DFT results

aqueous conversion of [Ag(SO4)(H2O)3]⁻ (distorted tetrahedral, singlet, ligand bound by 1 sulfuryl O) to [Ag(SO4)(H2O)]⁻ (linear, singlet, ligand bound by 1 sulfuryl O), balanced by liquid water; ligand, in any protonation state: sulfate
functional: r2SCAN-D4/SMD//B3LYP-D4 with no outer waters
remark: not checked against measurements; a structure keeps a stray imaginary mode
standard Gibbs energy difference (products − reactants) at 25 °C: 2.8 kJ/mol

aqueous conversion of [Al(HCO3)(OH)(H2O)4]⁺ (octahedral, singlet, ligand bound by 1 O, protonated at O) to [Al(CO3)(H2O)4]⁺ (octahedral, singlet, ligand bound by 2 O), balanced by liquid water; ligand, in any protonation state: carbonate
functional: LC-ωPBE-D3(BJ)/SMD//B3LYP-D4 with no outer waters
remark: not checked against measurements
standard Gibbs energy difference (products − reactants) at 25 °C: 9.1 kJ/mol

aqueous conversion of [SnF(OH)(H2O)2] (seesaw, singlet) to [SnF(OH)(H2O)] (trigonal pyramidal, singlet), balancing H2O in the liquid state
functional: r2SCAN-D4/SMD//B3LYP-D4 with no outer waters
remark: not checked against measurements
standard Gibbs energy difference (products − reactants) at 25 °C: -5.5 kJ/mol

the aqueous conversion of [Sr(C4H4O6)(H2O)7] (capped square antiprismatic, singlet, ligand bound by 2 carboxyl O, protonated at alcohol O ×2) to [Sr(C4H4O6)(H2O)5] (dodecahedral, singlet, ligand bound by 2 alcohol OH and 1 carboxyl O, protonated at coordinated alcohol O ×2), balanced by liquid water; ligand, in any protonation state: L-tartrate
functional: PBE0-D3(BJ)/SMD//B3LYP-D4 with no outer waters
remark: not checked against measurements
standard Gibbs energy difference (products − reactants) at 25 °C: -20.7 kJ/mol

aqueous conversion of [In(C6H8N3O2)(H2O)3]²⁺ (octahedral, singlet, ligand bound by 1 amine N, 1 carboxyl O and 1 ring N, protonated at ring N) to [In(C6H10N3O2)(OH)2(H2O)3]²⁺ (octahedral, singlet, ligand bound by 1 carboxyl O, protonated at amine N and ring N ×2), balanced by liquid water; ligand, in any protonation state: L-histidinate
functional: PBE0-D3(BJ)/SMD//B3LYP-D4 with no outer waters
remark: not checked against measurements
standard Gibbs energy difference (products − reactants) at 25 °C: 23.8 kJ/mol

aqueous conversion of [Ga(H2PO4)(OH)(H2O)4]⁺ (octahedral, singlet, ligand bound by 1 phosphoryl O, protonated at phosphoryl O ×2) to [Ga(HPO4)(H2O)4]⁺ (octahedral, singlet, ligand bound by 2 phosphoryl O, protonated at phosphoryl O), balanced by liquid water; ligand, in any protonation state: phosphate
functional: r2SCAN-D4/SMD//B3LYP-D4 with no outer waters
remark: not checked against measurements
standard Gibbs energy difference (products − reactants) at 25 °C: 23.9 kJ/mol

aqueous conversion of [WO2Cl(OH)3]²⁻ (distorted octahedral, singlet) to [WO3Cl(OH)]²⁻ (trigonal bipyramidal, singlet), balancing H2O in the liquid state
functional: PBE0-D3(BJ)/SMD//B3LYP-D4 with no outer waters
remark: not checked against measurements
standard Gibbs energy difference (products − reactants) at 25 °C: 5.0 kJ/mol

aqueous conversion of [Fe(OH)2(H2O)3] (distorted trigonal bipyramidal, quintet) to [Fe(OH)2(H2O)2] (tetrahedral, quintet), balancing H2O in the liquid state
functional: r2SCAN-D4/SMD//B3LYP-D4 with no outer waters
remark: not checked against measurements
standard Gibbs energy difference (products − reactants) at 25 °C: -3.5 kJ/mol